Crystal; Space group; Functional; Hydrogenic donor ionization energy E_D [meV]; a_B* of a hydrogen-like donor [Å]; Total (electronic + ionic) dielectric constant ε_0 for screening of a point charge
aluminum tin oxide Al2SnO5; #63; r2SCAN; 50.6; 11.4; 12.8